β-Si3N4(0001) with 6.0 Cl and 6.0 NH per nm², recoil ejection of H from the surface, kick along the outward normal to the H atom, which has 1 H-N bond to the surface and lies 1.01 Å below the highest atom, 1.50 nm² cell at 0 K, one trajectory after a recoil of 5.4 eV; r2SCAN molecular dynamics; elevation of H relative to its starting height at an elapsed time of 43.84 fs: 3.58 angstrom
initially bare Ru(0001), then modified (added H: 4.0 per nm²), recoil ejection of H from the surface, kick along the outward normal to the H atom, which has 3 H-Ru bonds to the surface and is outermost, 0.76 nm² cell at 0 K, one trajectory after a recoil of 3.101 eV; r2SCAN molecular dynamics; elevation of H relative to its starting height at an elapsed time of 2.28 fs: 0.54 angstrom; elevation of H relative to its starting height at an elapsed time of 4.98 fs: 1.06 angstrom; elevation of H relative to its starting height at an elapsed time of 8.82 fs: 1.58 angstrom; elevation of H relative to its starting height at an elapsed time of 13.66 fs: 2.02 angstrom
clean W(110) surface after addition of 28.3 H/nm², recoil ejection of H from the surface, kick along the outward normal to the H atom, which has 1 H-W bond to the surface and is outermost, 0.85 nm² cell at 0 K, one trajectory after a recoil of 2.563 eV; r2SCAN molecular dynamics; elevation of H relative to its starting height at an elapsed time of 2.6 fs: 0.53 angstrom; elevation of H relative to its starting height at an elapsed time of 6.39 fs: 1.05 angstrom; elevation of H relative to its starting height at an elapsed time of 12.83 fs: 1.56 angstrom; elevation of H relative to its starting height at an elapsed time of 22.17 fs: 2.09 angstrom; elevation of H relative to its starting height at an elapsed time of 31.54 fs: 2.53 angstrom
Si0.5Ge0.5(100), with OH on each dimer's Si and H on its Ge, on alternate sides of the row, recoil ejection of H from the surface, kick along the outward normal to the H atom, which has 1 H-O bond to the surface and is outermost, 1.22 nm² cell at 0 K, one trajectory after a recoil of 5.239 eV; r2SCAN molecular dynamics; elevation of H relative to its starting height at an elapsed time of 1.81 fs: 0.53 angstrom; elevation of H relative to its starting height at an elapsed time of 4.31 fs: 1.01 angstrom; elevation of H relative to its starting height at an elapsed time of 9.4 fs: 1.51 angstrom; elevation of H relative to its starting height at an elapsed time of 17.12 fs: 2.00 angstrom
amorphous SiO2 with 1.4 free OH per nm², recoil ejection of H from the surface, kick along the outward normal to the H atom, which has 1 H-O bond to the surface and is outermost, 1.45 nm² cell at 0 K, one trajectory after a recoil of 7.391 eV; r2SCAN molecular dynamics (remark: a learned potential made the glass); elevation of H relative to its starting height at an elapsed time of 1.45 fs: 0.54 angstrom; elevation of H relative to its starting height at an elapsed time of 3.06 fs: 1.06 angstrom; elevation of H relative to its starting height at an elapsed time of 5.01 fs: 1.52 angstrom; elevation of H relative to its starting height at an elapsed time of 8.22 fs: 2.00 angstrom; elevation of H relative to its starting height at an elapsed time of 13.77 fs: 2.51 angstrom
Si(100)-(2×1), with one NH2 and one H on each dimer, and every NH2 on the same side of the row, recoil ejection of H from the surface, kick along the outward normal to the H atom, which has 1 H-N bond to the surface and is outermost, 1.18 nm² cell at 0 K, one trajectory after a recoil of 5.447 eV; r2SCAN molecular dynamics; elevation of H relative to its starting height at an elapsed time of 1.76 fs: 0.53 angstrom; elevation of H relative to its starting height at an elapsed time of 4.1 fs: 1.03 angstrom; elevation of H relative to its starting height at an elapsed time of 8.45 fs: 1.50 angstrom; elevation of H relative to its starting height at an elapsed time of 14.72 fs: 2.00 angstrom; elevation of H relative to its starting height at an elapsed time of 21.06 fs: 2.50 angstrom